Computed values

α-cristobalite SiO₂(101) slab bearing 4.9 single silanols (≡Si-OH) per square nanometer of surface, band of the antisymmetric Si-Cl stretch of Cl bonded to Si (2 modes per cell) at the reacting site after the step O-SiMe3* + SiCl4 → O-SiCl3* + SiMe3Cl (earlier: SiMe3(NMe2) binds at O-H and loses NMe2 as HNMe2), 1.6 nm² per periodic cell
functional: rev-vdW-DF2
remark: such values missed their lab check in r2SCAN+rVV10; the product may have lower forms
harmonic wavenumber (intensity-weighted mean): 588 cm-1

zincblende ZnS(110) surface with one H₂S adsorbed per surface Zn atom and 1/3 of the molecules dissociated to SH + H, band of the Hf-Cl stretch of Cl bonded to Hf (mixed with the Zn-S stretch of SH bonded to Hf and Zn; one mode per cell) at the reacting site after the step S-H* + HfCl4 → S-HfCl3* + HCl, 1.2 nm² per periodic cell
functional: GGA-PBEsol
remark: the product may have lower forms
harmonic wavenumber: 312 cm-1

Si(100)-(2×1), with one H on each dimer atom, band of the rock of CH3 bonded to C (mixed with the rock of CH2 bonded to two C; rock of CH2 bonded to C and Si; one mode per cell) at the reacting site after the step Si-H* + Si(nPr)(OMe)3 → Si-Si(nPr)(OMe)2* + MeOH, 1.2 nm² cell
functional: GGA-PBEsol
remark: the product may have lower forms
harmonic wavenumber: 762 cm-1

(0001) surface of β-Si₃N₄ bearing 6.0 NH₂ and 6.0 NH per square nanometer, band of the rock of NH2 bonded to Si (mixed with the motion of the slab's own bonds; one mode per cell) at the reacting site before the step N-Hf(NH2)(NMe2)2* + NH3 → N-Hf(NH2)2(NMe2)* + HNMe2 (earlier: Hf(NMe2)4 binds at N-H and loses NMe2 as HNMe2, then NH3 replaces the grafted group's NMe2 with NH2, releasing HNMe2), 1.5 nm² per periodic cell
functional: rev-vdW-DF2
remark: such values missed their lab check in r2SCAN+rVV10
harmonic wavenumber: 937 cm-1

B4 zinc oxide, Mg–Li defect pair (Mg_Zn–Liᵢ), charge +1, Cs symmetry, local vibrational mode: the 2nd highest of 5
functional: r²SCAN
remark: its lab check passed, but had no case like this; may lie within the host's longitudinal optical band
harmonic wavenumber: 592 cm-1
harmonic wavenumber (⁶Li in place of ⁷Li at the defect's Li): 610 cm-1

HfO2 (Pca21), N on O's site next to Ta on Hf's site, charge 0, at a 4-fold site of O, C1 symmetry, local vibrational mode: the only one
functional: RPBE at r2SCAN's lattice
remark: its lab check passed, but had no case like this; may lie within the host's longitudinal optical band
harmonic wavenumber: 789 cm-1

α-Al2O3 (R-3c), C on Al's site next to Si on Al's site, charge +1, C3 symmetry, local vibrational mode: the only one, 2-fold degenerate
functional: RPBE at r2SCAN's lattice
remark: its lab check passed, but had no case like this
harmonic wavenumber: 1091 cm-1

hafnon (hafnium silicate), P–Si defect pair (P_Si–Si_Hf), charge +1, Cs symmetry, local vibrational mode: the highest of 2
functional: r²SCAN
remark: its lab check passed, but had no case like this; the structure may be metastable in r2SCAN; may lie within the host's longitudinal optical band
harmonic wavenumber: 1170 cm-1